| Compound | Symmetry | Case | expt. | Functional | Result |
|---|---|---|---|---|---|
| Cs4Cu2O3 | Imm2 | - | - | DFT (PBEsol) | crystallographic density Dx 4.80 g/cm3 |
| Cs₂NiCrCl₆ | C2/m, no. 12 | - | - | r2SCAN+U | crystallographic density Dx 3.50 g/cm3; E_compound − E_competing phases 23 meV atom⁻¹ |
| Ni₁₂Ga₃Sn | P4/mmm, no. 123 | - | - | DFT (r2SCAN) | crystallographic density Dx 9.35 g/cm3; E_compound − E_competing phases 8 meV atom⁻¹; atomisation energy per atom 4.46 eV atom⁻¹; N(EF) 0.56 per eV per atom |
| LuBiTe₂S | Pnma, no. 62 | - | - | r2SCAN+D4 | crystallographic density Dx 7.63 g/cm3; E_compound − E_competing phases 87 meV atom⁻¹ |
| Y2UN3 | Immm | - | - | DFT (r2SCAN) | crystallographic density Dx 8.64 g/cm3; E_compound − E_competing phases 13 meV atom⁻¹; atomisation energy per atom 6.50 eV atom⁻¹; N(EF) 0.32 per eV per atom |
| PdIn₂I₈ | C2/m, no. 12 | - | - | optB86b-vdW | crystallographic density Dx 4.96 g/cm3; E_compound − E_competing phases 44 meV atom⁻¹ |
| TaIrSi | Pnma, no. 62 | no spin | - | DFT (PBE) | crystallographic density Dx 14.88 g/cm3; atomisation energy per atom 7.49 eV atom⁻¹; N(EF) 0.20 per eV per atom |
| KPF₆ | Fm-3m, no. 225 | - | KPF6 (phase not stated): density = 2.55 g/cm³ (298 K) | DFT (PBE) | crystallographic density Dx 1.89 g/cm3; atomisation energy per atom 4.19 eV atom⁻¹ |
| TlMo₃O₈ | P-3m1, no. 164 | - | - | DFT (r2SCAN) | crystallographic density Dx 4.82 g/cm3; E_compound − E_competing phases 43 meV atom⁻¹; atomisation energy per atom 5.42 eV atom⁻¹ |
| TlNiF₆ | P-1, no. 2 | - | - | PBE+U | crystallographic density Dx 5.52 g/cm3 |
| NaGeCl₃ | R3c, no. 161 | - | - | r2SCAN+rVV10 | crystallographic density Dx 2.41 g/cm3; E_compound − E_competing phases 24 meV atom⁻¹; atomisation energy per atom 3.24 eV atom⁻¹ |
| LuCuTe₂ | P3m1, no. 156 | - | - | r2SCAN+D3 | crystallographic density Dx 7.65 g/cm3; E_compound − E_competing phases 36 meV atom⁻¹ |